Formula	System	Theory	Remark	Gibbs energy of reaction at 25 °C [kJ/mol]
reaction H2O2 + GaCl2(SbH2)(H2O) → H2O + GaCl2(OSbH2)(H2O) in aqueous solution	1 M in pure H2O, no dissociation, no explicit solvent waters	r2SCAN-D4/SMD//B3LYP-D4	checked against only a few measurements	-336.7